hexagonal Ba₅Ga₅Sn (P-6m2), neutral Sn-on-Ga antisite (Sn_Ga) (4-fold site), 33 atoms per supercell, pure elements as reference by HSE06 (remark: doubtful: it includes the strain energy of another functional's geometry) → defect formation energy -0.13 eV
monoclinic Nb₃Ni₅Sb₅ (C2), neutral native Nb interstitial (Nbᵢ), 26 atoms per supercell, pure elements as reference by HSE06 (remark: doubtful: it includes the strain energy of another functional's geometry) → defect formation energy 0.98 eV
monoclinic ordered Sn₀.₂₅Ge₀.₇₅ (C2/m), neutral missing Sn atom (V_Sn) (next to 4 Ge), Sn-rich limit, 32-atom supercell by PET-OMat-S (machine-learned potential) → defect formation energy 2.27 eV
monoclinic CoNi₃Ge₄ (Pm), neutral missing Ge atom (V_Ge) (site 3 of 4), 32 atoms per supercell, pure elements as reference by r²SCAN → defect formation energy 2.57 eV